DFT results

WC run on YAgSn (space group P63mc), +3.6% biaxial strain in the (0001) plane, other dimensions held finished: electronic DOS in a window of about ±0.2 eV centered on the Fermi energy = 0.180 states/eV per atom
AM05+SOC run on Fe3CoPd2 (space group C2/m) finished: electronic DOS in a window of about ±0.2 eV centered on the Fermi energy = 0.834 states/eV per atom, largest single-site spin moment (m_max) = 2.788 Bohr magnetons, largest single-atom μ_orb (magnitude) = 0.078 Bohr magnetons